DFT results

clean p(2×2)-reconstructed Si₀.₅Ge₀.₅(100) surface with asymmetric dimers, surface Ge atom (bonded to 2 Si and Ge, and to F of the adsorbate; 0.5 Å below the adsorbate-free surface's top heavy atom) beside reacted SF6 (split into F3S (on Ge), F (on Ge) and 2 × F (on Si)), adsorbate coverage of 0.82 per nm² by r²SCAN ΔSCF on r²SCAN+rVV10 geometries (remark: its lab check passed, but had no case like this; one random arrangement of the alloy; a 3p hole stands in for the 3d one; other products may be lower) -> Ge 3d5/2 core ionization energy (relative to the vacuum level of the surface with no adsorbate, calibrated using one experimental peak) 34.63 eV, ΔBE(Ge 3d5/2) vs. the substrate peak 0.71 eV, Ge 3d5/2 initial-state shift vs. the substrate line 0.39 eV, relaxation contribution to the Ge 3d5/2 chemical shift with respect to the substrate peak 0.32 eV